According to r²SCAN+rVV10, As2 Ca2 Hg1 (Cmc2_1) has an electron density of states mass of 0.13 m_e, an effective density of conduction states at 300 K of 1.2e+18 per cm³, a distance to the next conduction band of 0.35 eV, a hole mass of 0.31 m_e, a hole density of states mass of 0.41 m_e and an effective density of valence states at 300 K of 6.5e+18 per cm³.